Calculated properties

Q: What does r²SCAN+rVV10//rev-vdW-DF2 give for the surface reaction CH3Br(a) → CH3(a) + Br(a) on the Si termination of HfSi(210) (unit cell axes b < c < a) (remark: not checked against measurements)?
A: The reaction energy relative to isolated adsorbed species, without coadsorbate interactions is -1.33 eV.

Task: estimate the RPBE//rev-vdW-DF2 result for the reaction Ir(cod)(Cp)* + O* → Ir(cyclo[CCHCHCHCH])(cod)* + OH* on Ir(100) (cod: 1,5-cyclooctadiene) (remark: this method puts whole depositions too far uphill; an adsorbate's ring lies on the surface, and has nearly left its metal).
Answer: reaction energy relative to isolated adsorbed species, without coadsorbate interactions -2.74 eV

Task: estimate the RPBE//rev-vdW-DF2 result for the reaction Al(iPr-amd)Cl* → AlCl* + iPr-amd* on Al/Cu-terminated η2-CuAl(001) (axes b < c < a) (iPr-amd: N,N'-diisopropylacetamidinate) (remark: this method puts whole depositions too far uphill).
Answer: reaction energy relative to isolated adsorbed species, without coadsorbate interactions -0.02 eV

Task: estimate the r²SCAN+rVV10//rev-vdW-DF2 result for the reaction Ti(CH3CH(CH3)O)(NH3)* → Ti(CH3CH(CH3)OH)(NH2)* on N/Ti-terminated TiN(100) (remark: this method puts whole depositions too far uphill).
Answer: reaction energy relative to isolated adsorbed species, without coadsorbate interactions 0.79 eV

Task: estimate the optB88-vdW//rev-vdW-DF2 result for the reaction Pt(CH3)2(cod)* + O* → Pt(CH2)(CH3)(cod)* + OH* on Pt(111) (cod: 1,5-cyclooctadiene) (remark: this method puts whole depositions too far uphill; an adsorbate's ring lies on the surface, and has nearly left its metal).
Answer: reaction energy relative to isolated adsorbed species, without coadsorbate interactions -0.05 eV

Task: estimate the RPBE//r²SCAN+rVV10 result for the etch step (*Si)2(*SiF)SiF + F(g) → (*Si)(*SiF)SiF2 + *Si• (F• breaking the Si-Si back bond; biaxially strained by -2%) on Si(100)-(2×1), with one F on each dimer atom (1.14 nm² cell) (remark: not checked against measurements; its electronic state is in doubt).
Answer: energy of the product relative to the separated reactants -3.45 eV and reaction energy relative to the separated reactants, at the most favorable site found -3.38 eV

Task: estimate the optB88-vdW//rev-vdW-DF2 result for the reaction Mo((CH3)3CN)2(N(CH3)2)2* → Mo(CH3C(CH2)(CH3)N)((CH3)3CN)(N(CH3)2)2* + H* on Si-terminated Mo3Si(110) (remark: this method puts whole depositions too far uphill).
Answer: reaction energy relative to isolated adsorbed species, without coadsorbate interactions 0.08 eV

Q: What does optB88-vdW//rev-vdW-DF2 give for CH2NH2* → CH2NH* + H* on Al/Cu-terminated θ-CuAl2(101) (remark: not checked against measurements)?
A: The reaction energy relative to isolated adsorbed species, without coadsorbate interactions is -0.09 eV.